DFT results

Crystal	Case	Theory	Remark	Result
dissociation of SiH$_2$I* into SiHI* and H* on Si-terminated hexagonal MoSi$_2$(10$\bar{1}$1)	-	r2SCAN+rVV10//rev-vdW-DF2	the same calculation in rev-vdW-DF2 missed its lab check; the surface itself rearranges; no saddle, as the path falls straight to the products	energy of the proposed path's top above the adsorbed reactant 0.04 eV
polar Pca2₁ phase of HfO$_2$ with 9.38 cat.% Co and compensating vacancies on 4.69% of O sites	stress-free, one quasi-random Hf29Co3O61 cell, uniform polarization reversal through the tetragonal structure	HSE06 on r2SCAN+rVV10 geometries	-	computed band gap (at the transition state) 3.77 eV
the gas-phase silylation GeCl4 + Si2H6 → GeCl3SiH3 + SiH3Cl	-	transition-state theory with Eckart tunneling on ωB97M-V//ωB97X-D3(BJ)	not checked against measurements	log10 of the rate constant in cm³ molecule⁻¹ s⁻¹ (100 °C, high-pressure limit) -45.3; log10 of the rate constant in cm³ molecule⁻¹ s⁻¹ (200 °C, high-pressure limit) -38.7; log10 of the rate constant in cm³ molecule⁻¹ s⁻¹ (300 °C, high-pressure limit) -34.4; log10 of the rate constant in cm³ molecule⁻¹ s⁻¹ (400 °C, high-pressure limit) -31.3
O vacancy near the amorphous HfO$_2$/amorphous In$_2$O$_3$ interface	1.0 Å into the amorphous HfO2 from interface 1	HSE06 hybrid DFT	one site in one model; one charge is only metastable; a lower structure may be missing; this method missed its lab check	transition level above valence band of amorphous In2O3 (+2/+1) 3.12 eV; transition level above valence band of amorphous In2O3 (+2/0) 3.00 eV